* Hf(N(CH3)2)3(NH3)Cp adsorbed on Hf/N-terminated HfN(100): rev-vdW-DF2 (remark: some starts fell apart, so it may be short-lived) longest C-C bond length in the adsorbate 1.43 Å
* Rh(hfac)(CO)2 adsorbed on Rh(111) precovered with 2.5 CH3 per nm², 1.57 nm² cell, hfac: hexafluoroacetylacetonate: rev-vdW-DF2 (remark: the search may have missed a lower arrangement of the layer) longest C-C bond length in the adsorbate 1.54 Å, largest C-F bond length inside the adsorbate 1.36 Å